Simulation summary

Calculations on ordered Sn₀.₂₅Ge₀.₇₅O₂ (Immm, #71) with SevenNet-l3i5 (machine-learned potential) yield a ΔE_f of -1.58 eV atom⁻¹. Calculations on VW₂N₃ (Amm2, #38) with DFT-PBE yield a density of states within about 0.4 eV of the Fermi energy of 0.502 states/eV per atom. With DFT-r2SCAN, we obtain for the pyrite-type PdSe₂(010) surface (9.5 Å thick film) a density of states within about 0.2 eV of the Fermi energy of 0.354 states/eV per atom. With DFT-PBE, we obtain for a neutral Ca vacancy defect in CaMnSi (P4/nmm, #129) (24-atom simulation cell) a density of states within about 0.4 eV of the Fermi energy of 0.759 states/eV per atom, an electron spin polarization in an energy window around E_F of -22.89 %, a total spin magnetic moment of the cell of 16.53 μ_B and a maximum local spin moment of 2.111 μ_B.